First-principles data

- hexagonal Cu1 Ni1 Pd1 Si3 Y3 (space group P-6), ε_biax = -1.2% in the (0001) plane: HISS calculated band-gap energy 0.00 eV